| compound | symmetry | case | theory | remark | energy of the first plasmon for the polarisation of highest conductivity or averaged over polarisations [eV] |
|---|---|---|---|---|---|
| La8Mg2P3S6 | No. 164 | - | r²SCAN+rVV10, for the best-conducting or the mean polarisation | above a zero of ε1 at 1.50 eV that is too damped to count | 12.32 |
| Nd4TaN5 | C2/m | - | r²SCAN, for the best-conducting or the mean polarisation | - | 1.93 |
| Cu5S2Cl3 | No. 156 | - | r²SCAN, for the best-conducting or the mean polarisation | - | 1.62 |
| K6O | I4/mmm | - | r²SCAN, for the best-conducting or the mean polarisation | - | 3.08 |
| U2Cr2C3 | C2/m | wavelength: 633, thickness: 10 | PBEsol, for the best-conducting or the mean polarisation | above a zero of ε1 at 0.40 eV that is too damped to count | 16.72 |
| MgCd | Pm-3m | - | r²SCAN, for the best-conducting or the mean polarisation | - | 9.04 |
| Nb3W2Mo4 | No. 164 | - | r²SCAN, for the best-conducting or the mean polarisation | above a zero of ε1 at 2.28 eV that is too damped to count | 10.97 |
| Sr3La2O5 | No. 139 | - | r²SCAN, for the best-conducting or the mean polarisation | above a zero of ε1 at 0.73 eV that is too damped to count | 2.20 |
| Cs2Au6Br | No. 147 | wavelength: 633, thickness: 10 | r²SCAN, for the best-conducting or the mean polarisation | - | 3.85 |
| Li4CuZnSi2 | No. 115 | - | r²SCAN, for the best-conducting or the mean polarisation | - | 1.75 |
| TaW3O9F3 | No. 155 | - | r²SCAN, for the best-conducting or the mean polarisation | - | 1.44 |
| La4Se4I | No. 87 | - | r²SCAN+rVV10, for the best-conducting or the mean polarisation | - | 1.71 |
| LaSe2 | No. 129 | - | r²SCAN, for the best-conducting or the mean polarisation | - | 2.15 |
| Mg2CoH6 | P63mc | - | r²SCAN, for the best-conducting or the mean polarisation | above a zero of ε1 at 1.42 eV that is too damped to count | 2.19 |
| K2MgSb | No. 63 | - | r²SCAN, for the best-conducting or the mean polarisation | above a zero of ε1 at 0.79 eV that is too damped to count | 9.07 |
| Cs5RbO | No. 71 | - | r²SCAN, for the best-conducting or the mean polarisation | - | 2.40 |
| Mg2Al3Si5 | No. 6 | - | r²SCAN, for the best-conducting or the mean polarisation | above a zero of ε1 at 1.22 eV that is too damped to count | 15.81 |
| MgTi2WN4 | P63/mmc | wavelength: 633, thickness: 10 | PBEsol, for the best-conducting or the mean polarisation | above a zero of ε1 at 2.01 eV that is too damped to count | 15.59 |
| CsBa5Ta4Nb2O18 | No. 47 | wavelength: 633, thickness: 10 | PBEsol, for the best-conducting or the mean polarisation | - | 1.99 |
| AlTa3N4 | No. 221 | - | r²SCAN, for the best-conducting or the mean polarisation | above a zero of ε1 at 4.10 eV that is too damped to count | 16.00 |
| Cs8Te | No. 87 | - | r²SCAN, for the best-conducting or the mean polarisation | - | 2.04 |
| NiCu3Ga4Al4 | No. 121 | - | r²SCAN, for the best-conducting or the mean polarisation | above a zero of ε1 at 2.15 eV that is too damped to count | 15.92 |
| Nd3GeS2 | No. 71 | - | r²SCAN, for the best-conducting or the mean polarisation | above a zero of ε1 at 1.13 eV that is too damped to count | 13.68 |
| La8Ga7Si9 | P-6m2 | - | r²SCAN+rVV10, for the best-conducting or the mean polarisation | above a zero of ε1 at 2.28 eV that is too damped to count | 14.06 |